Simulation summary

RPBE run on C segregant at the coincidence interface between Ir(111) and β-Si₃N₄(0001), one solute atom per 1.60 nm², matched at 25:3 surface cells, rotated by 30°, Si3N4 strained by 3.2% and 3.2% (remark: not checked against measurements; an idealized interface, with no sites tried inside the Si3N4) finished: segregation energy at the most stable site, relative to an interstitial site in bulk Ir (negative = favorable segregation) = -2.47 eV
DFT-PBEsol run on C-doped Σ5 (001) twist grain boundary in fcc Ir, one solute atom per 0.74 nm² (remark: the same calculation in r2SCAN missed its lab check) finished: segregation energy at the most stable site, relative to an interstitial site in bulk Ir (negative = favorable segregation) = -1.14 eV
DFT-PBEsol run on C at the coincidence interface of Ir(111) with N-terminated WC-type TaN(0001), one solute atom per 1.02 nm², matched at 16:13 surface cells, rotated by 13.9°, TaN strained by 2.7% and 2.7% (remark: not checked against measurements; an idealized interface, with no sites tried inside the TaN) finished: segregation energy at the most stable site, relative to an interstitial site in bulk Ir (negative = favorable segregation) = -1.30 eV
DFT-r2SCAN run on H at the Ir(111)/TiN(111) coincidence interface with Ti-terminated TiN, most stable interstitial site, one solute atom per 1.02 nm², matched at 16:13 surface cells, rotated by 13.9°, TiN strained by 0.8% and 0.8% (remark: not checked against measurements; an idealized interface, with no sites tried inside the TiN) finished: solute trapping energy relative to an interstitial site in bulk Ir, negative if trapped = -0.81 eV
r2SCAN+rVV10 run on C at the coincidence interface of Ir(111) with two sheets of graphene, one solute atom per 0.83 nm², matched at 13:16 surface cells, rotated by 13.9°, graphene strained by -0.5% and -0.5% (remark: not checked against measurements; an idealized interface, with no sites tried inside the graphene) finished: segregation energy at the most stable site, relative to an interstitial site in bulk Ir (negative = favorable segregation) = -2.26 eV
DFT-r2SCAN run on H at the coincidence interface of Ir(111) with Ti(0001), most stable interstitial site, one solute atom per 1.02 nm², matched at 16:13 surface cells, rotated by 13.9°, Ti strained by 2.7% and 2.7% (remark: not checked against measurements; an idealized interface, with no sites tried inside the Ti; the interface's composition is only metastable; a lower structure may exist) finished: solute trapping energy relative to an interstitial site in bulk Ir, negative if trapped = -1.90 eV
DFT-r2SCAN run on C at the coincidence-site interface formed by Ir(111) and wurtzite-type AlN(0001̄) with N termination, one solute atom per 0.77 nm², matched at 4:3 surface cells, rotated by 30°, AlN strained by 1% and 1% (remark: not checked against measurements; an idealized interface, with no sites tried inside the AlN) finished: segregation energy at the most stable site, relative to an interstitial site in bulk Ir (negative = favorable segregation) = -1.71 eV
RPBE run on H at the Ir/SiO₂ coincidence phase boundary, (111) plane of Ir against the O-terminated (0001) plane of α-quartz SiO₂, one solute atom per 0.83 nm², matched at 13:4 surface cells, rotated by 13.9°, SiO2 strained by -0.4% and -0.4% (remark: not checked against measurements; an idealized interface, with no sites tried inside the SiO2; the partner has distorted) finished: segregation energy at the most stable site, relative to an interstitial site in bulk Ir (negative = favorable segregation) = -2.08 eV
DFT-PBEsol run on N at the coincidence interface of Ir(111) with bcc Ta(110), one solute atom per 0.77 nm², matched at 6:5 surface cells, rotated by 19.5°, Ta strained by 0.8% and -1.3% (remark: not checked against measurements; an idealized interface, with no sites tried inside the Ta) finished: segregation energy at the most stable site, relative to an interstitial site in bulk Ir (negative = favorable segregation) = -4.90 eV